1. Co3 Yb1 (R-3m): r²SCAN magnetization 0.98 T, spin polarization at E_F -71 %
2. Cl8 K1 Pu1 Sr2 (P2/m): r2SCAN+rVV10 magnetization 0.15 T
3. Co1 O6 Pt1 Sr2 (P21/c): r2SCAN+U magnetization 0.48 T, spin polarization at E_F -99 %
4. Ti5Sb3N (P63/mcm): r²SCAN magnetization 0.045 T, spin polarization at E_F -28 %
5. Rb3Ce2PaTe6 (C2/m): r2SCAN+rVV10 magnetization 0.099 T, spin polarization at E_F 100 %
6. Au2 Ba3 Sr1 (C2/m): r2SCAN+rVV10 magnetization 0.011 T, spin polarization at E_F 3 %
7. C18H18CuN8O16 (P-1): r2SCAN+rVV10 magnetization 0.020 T
8. Ba1 Ca2 Sr2 (P4/mbm): r²SCAN magnetization 0.030 T, spin polarization at E_F -6 %
9. Mn1 Rh5 V4 (P4/mmm): r²SCAN magnetization 0.003 T, spin polarization at E_F 2 %
10. Fr2 Se3 V1 (Cmcm): r2SCAN+rVV10 magnetization 0.056 T
11. B6 Cr1 V2 (P6/mmm): r²SCAN magnetization 0.25 T, spin polarization at E_F 11 %
12. Fe4 Rh1 (I4/mmm): r²SCAN magnetization 2.30 T, spin polarization at E_F -44 % [measured: Fe0.8Rh0.2 (alloy): saturation moment per atom 2.42 μB]
13. La1 Ni12 (I4/mmm): r²SCAN magnetization 0.52 T, spin polarization at E_F -70 %
14. Cd2 F6 K1 (P-31m): r²SCAN magnetization 0.072 T, spin polarization at E_F -100 %
15. Tl2U2TiSe6 (C2/m): r2SCAN+rVV10 magnetization 0.22 T, spin polarization at E_F 100 %
16. Au1 Te2 Y6 (Pnma): r2SCAN+rVV10 magnetization 0.030 T, spin polarization at E_F -14 %
17. Cs1 Np1 O8 V2 (C2/m): r²SCAN magnetization 0.097 T
18. ThCr2Si2-type SrCo2P2: r²SCAN magnetization 0.16 T, spin polarization at E_F 29 %
19. Au2 Cu1 Mn1 (Pmmn): r²SCAN magnetization 0.82 T, spin polarization at E_F -23 %
20. ScMnRhPt (F-43m): r²SCAN magnetization 0.90 T, spin polarization at E_F 39 %
21. Ag1 La1 Sr2 (P4mm): r²SCAN magnetization 0.049 T, spin polarization at E_F 8 %
22. Cl5 Cu1 Pu1 Rb1 (C2/c): r2SCAN+rVV10 magnetization 0.25 T
23. Al1 Ga3 Ni12 (P4/mmm): r²SCAN magnetization 0.25 T, spin polarization at E_F -59 %
24. La2 N4 P1 (Pnma): r²SCAN magnetization 0.11 T, spin polarization at E_F -63 %